First-principles data

Compound, System, Theory, Remark, Direct MPE hole capture cross section at 300 K (initial charge 0) [cm²]
m-HfO₂, "Na_Hf, total spin moment of 2 μB in the +1 charge state and 1 μB in the 0 charge state", DD-r²SCAN + one-dimensional multiphonon theory with HSE06 coupling, "the same atoms are lower as another defect; one vibration describes it poorly; the host also self-traps holes; from an extrapolated curve; near or past the s-wave limit, so it only shows fast capture; such values missed their lab check badly, and real capture can be far faster", 3.6e-14